Calculated properties

Task: estimate the harmonic transition-state theory on optB88-vdW//rev-vdW-DF2 result for the reaction SiICH3* → SiCH3* + I* on Mo/Si-terminated tetragonal MoSi2(110) (remark: the same calculation in rev-vdW-DF2 missed its lab check on barriers; the saddle has no imaginary mode on a rigid slab).
Answer: log10 of the forward rate coefficient in s⁻¹ at 200 °C 12.4, log10 of the forward rate coefficient in s⁻¹ at 300 °C 12.5, log10 of the forward rate coefficient in s⁻¹ at 400 °C 12.5 and log10 of the backward rate constant in site⁻¹ s⁻¹ at 300 °C and unit coverages 7.8

Task: estimate the harmonic transition-state theory on optB88-vdW//rev-vdW-DF2 result for the reaction N2H4* → 2 NH2* on Ir(211) precovered with 9.1 NH per nm² (1.09 nm² cell) (remark: the same calculation in rev-vdW-DF2 missed its lab check on clean surfaces' barriers; the barrier may be too high, as the path starts above the reactants' lowest state; the saddle has no imaginary mode on a rigid slab; the layer rearranges into a higher form than its reference, and a lower one may exist; the barrier may be too low, as DFT didn't follow the whole path).
Answer: log10 of the forward rate coefficient in s⁻¹ at 200 °C 3.7, log10 of the forward rate coefficient in s⁻¹ at 300 °C 5.3 and log10 of the forward rate coefficient in s⁻¹ at 400 °C 6.4

Q: What does harmonic transition-state theory on optB88-vdW//rev-vdW-DF2 give for the reaction MoCp2Cl2* + B* → MoCp2Cl* + BCl* on Mo(110) (remark: the same calculation in rev-vdW-DF2 missed its lab check on barriers; the barrier may be far too high, as the path may not begin at the reactant's lowest pose)?
A: The log10 of the site-normalized forward rate constant in s⁻¹ at unit coverages, 200 °C is -2.8, the log10 of the site-normalized forward rate constant in s⁻¹ at unit coverages, 300 °C is 0.0 and the log10 of the site-normalized forward rate constant in s⁻¹ at unit coverages, 400 °C is 2.0.

Q: What does harmonic transition-state theory on RPBE//rev-vdW-DF2 give for AlClI₃(a) → AlI₃(a) + Cl(a) on the Al-terminated (100) face of NiAl (remark: an adsorbate has partly split)?
A: The log10 of the forward rate coefficient in s⁻¹ at 200 °C is 10.6, the log10 of the forward rate coefficient in s⁻¹ at 300 °C is 10.9 and the log10 of the forward rate coefficient in s⁻¹ at 400 °C is 11.2.

Q: What does harmonic transition-state theory on r2SCAN+rVV10//rev-vdW-DF2 give for CH₃CH₂OH* dissociation into CH₃CH₂O* + H* on the Ru(0001) surface at an acac coverage of 2.5 nm⁻² (1.59 nm² cell, acac: acetylacetonate) (remark: the same calculation in rev-vdW-DF2 missed its lab check on clean surfaces' barriers; the barrier may be too high, as the path starts above the reactants' lowest state)?
A: The log10 of the forward rate coefficient in s⁻¹ at 200 °C is 4.9, the log10 of the forward rate coefficient in s⁻¹ at 300 °C is 6.4 and the log10 of the forward rate coefficient in s⁻¹ at 400 °C is 7.5.

Q: What does harmonic transition-state theory on optB88-vdW//rev-vdW-DF2 give for the decomposition AlH(CH₃)I* → AlHI* + CH₃* on θ-CuAl₂(101) with Al/Cu termination (remark: the same calculation in rev-vdW-DF2 missed its lab check on barriers)?
A: The log10 of the forward rate coefficient in s⁻¹ at 200 °C is 5.3, the log10 of the forward rate coefficient in s⁻¹ at 300 °C is 6.5, the log10 of the forward rate coefficient in s⁻¹ at 400 °C is 7.3, the log10 of the backward rate constant in site⁻¹ s⁻¹ at 300 °C and unit coverages is 8.3 and the log10 of the reaction probability per incident gas molecule at 300 °C is 0.0.

Task: estimate the harmonic transition-state theory on RPBE//rev-vdW-DF2 result for the reaction Ni(dmap)* + H* → Ni* + Hdmap* on Ni/Si-terminated NiSi(010) (axes b < a < c) (Hdmap: 1-dimethylamino-2-propanol, dmap: 1-dimethylamino-2-propoxide) (remark: only an estimate, as no saddle converged).
Answer: log10 of the site-normalized forward rate constant in s⁻¹ at unit coverages, 200 °C -5.0, log10 of the site-normalized forward rate constant in s⁻¹ at unit coverages, 300 °C -1.8, log10 of the site-normalized forward rate constant in s⁻¹ at unit coverages, 400 °C 0.5 and log10 of the backward rate constant in site⁻¹ s⁻¹ at 300 °C and unit coverages 12.1

Task: estimate the harmonic transition-state theory on optB88-vdW//rev-vdW-DF2 result for Al(CH₃CH(CH₂)CH₃)2(EtCp)(ads) → Al(CH₃CH(CH₂)CH₃)2(ads) + EtCp(ads) on IrAl(110) with mixed Al/Ir termination (remark: the same calculation in rev-vdW-DF2 missed its lab check on barriers; an adsorbate's ring lies on the surface, and has nearly left its metal; no saddle was found on the path).
Answer: log10 of the forward rate coefficient in s⁻¹ at 200 °C 10.6, log10 of the forward rate coefficient in s⁻¹ at 300 °C 11.4 and log10 of the forward rate coefficient in s⁻¹ at 400 °C 11.9

Q: What does harmonic transition-state theory on optB88-vdW//rev-vdW-DF2 give for the reaction Al(CH3)* → Al* + CH3* on Al/Rh-terminated RhAl(110) precovered with 5.9 Al(CH3) per nm² (1.01 nm² cell) (remark: the same calculation in rev-vdW-DF2 missed its lab check on clean surfaces' barriers; the barrier may be too high, as the path starts above the reactants' lowest state; the saddle has no imaginary mode on a rigid slab)?
A: The log10 of the forward rate coefficient in s⁻¹ at 200 °C is -7.1, the log10 of the forward rate coefficient in s⁻¹ at 300 °C is -3.6 and the log10 of the forward rate coefficient in s⁻¹ at 400 °C is -1.2.

Q: What does harmonic transition-state theory on optB88-vdW//rev-vdW-DF2 give for H loss from cyclo[CCH(O)CH₂CH₂CHCHCH₂CH₂]* to the surface, giving cyclo[CCH(O)CH₂CH₂CCHCH₂CH₂]* + H*, on Rh(100) (remark: the same calculation in rev-vdW-DF2 missed its lab check on barriers)?
A: The log10 of the forward rate coefficient in s⁻¹ at 200 °C is 10.7, the log10 of the forward rate coefficient in s⁻¹ at 300 °C is 11.1, the log10 of the forward rate coefficient in s⁻¹ at 400 °C is 11.4 and the log10 of the backward rate constant in site⁻¹ s⁻¹ at 300 °C and unit coverages is 7.6.

Task: estimate the harmonic transition-state theory on r2SCAN+rVV10//rev-vdW-DF2 result for the reaction TaCp2N* → TaCpN* + (Cp)* on N-terminated ε-TaN(10-11) (remark: the same calculation in rev-vdW-DF2 missed its lab check on barriers; an adsorbate's ring lies on the surface, and has nearly left its metal).
Answer: log10 of the forward rate coefficient in s⁻¹ at 200 °C 10.2, log10 of the forward rate coefficient in s⁻¹ at 300 °C 10.7 and log10 of the forward rate coefficient in s⁻¹ at 400 °C 11.1

Task: estimate the harmonic transition-state theory on RPBE//rev-vdW-DF2 result for the surface reaction ZrI₄* + AlI₃* → AlI₄* + ZrI₃* on an Al-terminated (110) slab of D0_23 ZrAl₃ (remark: the path's real top is probably higher; only an estimate, as no saddle converged; further bonds break past the saddle).
Answer: log10 of the site-normalized forward rate constant in s⁻¹ at unit coverages, 200 °C 1.9, log10 of the site-normalized forward rate constant in s⁻¹ at unit coverages, 300 °C 3.8, log10 of the site-normalized forward rate constant in s⁻¹ at unit coverages, 400 °C 5.1 and log10 of the backward rate constant in site⁻¹ s⁻¹ at 300 °C and unit coverages 12.0